First-principles data

p(2×2) asymmetric-dimer model of clean Si(100), one impact of a neutral 75 eV Ar atom, incident along the normal, aimed at a point 0.1 Å from the middle of the widest gap between the top atoms, on a line that passes 2.00 Å from Si 1.4 Å below the top and 0.10 Å from Si 2.7 Å below the top, slab at 0 K, at the moment of the greatest force on the projectile by r²SCAN (remark: not checked against measurements; one trajectory, not a mean) → potential energy V (zero for the slab at rest with the projectile far away) 34.15 eV